Computed values

magnesium vanadium oxide MgV₂O₅ [Cmcm] by B3PW91 → maximum spin magnetic moment on a single atom 1.020 Bohr magnetons
β-O by PBEsol+D3(BJ) → maximum spin magnetic moment on a single atom 0.626 Bohr magnetons
Co2P2O7 [C2/m], spins parallel by N12-SX → maximum spin magnetic moment on a single atom 2.730 Bohr magnetons
Sr-Mn-In compound SrMnIn₃ [Pm3̄m], -1% uniaxial strain along [001] by r2SCAN+rVV10 → maximum spin magnetic moment on a single atom 3.146 Bohr magnetons
rhombohedral perovskite LaCrO₃, +3% biaxial strain in the (10-10) plane by mBJ → maximum spin magnetic moment on a single atom 2.647 Bohr magnetons [observed: unstrained LaCrO3 (perovskite, Pnma): ordered moment = 2.8 μB (for Cr)]
lutetium iron oxide Lu₃FeO₆ [Cmc2₁] by WC → maximum spin magnetic moment on a single atom 3.721 Bohr magnetons
titanium chloride TiCl₃, two-dimensional crystal by DFT (r2SCAN) → maximum spin magnetic moment on a single atom 0.885 Bohr magnetons
Mn1 O6 Pb1 Te1 [P312] by hybrid DFT (HSE06) (remark: not the ground state) → maximum spin magnetic moment on a single atom 2.945 Bohr magnetons
CuCoP2O7 [C2] by DFT (LDA) → maximum spin magnetic moment on a single atom 2.744 Bohr magnetons
Gd1 O4 Sb1 [P2/c] by SCAN+rVV10 → maximum spin magnetic moment on a single atom 6.831 Bohr magnetons
niobium ruthenium iridium oxide Nb₂RuIrO₈ [Imm2] by LAK → maximum spin magnetic moment on a single atom 0.773 Bohr magnetons
NiMnSb2O8 [Cmmm] by DFT (LDA) → maximum spin magnetic moment on a single atom 2.599 Bohr magnetons